{"compound": "Sn at the Σ9 (114)[1-10] symmetric tilt grain boundary in bcc Mo", "system": "one solute atom per 0.84 nm²", "method": "PBEsol", "remark": "the same calculation in r2SCAN missed its lab check", "solute segregation energy to the lowest-energy site from a substitutional site in bulk Mo (negative if bound) [eV]": -1.23}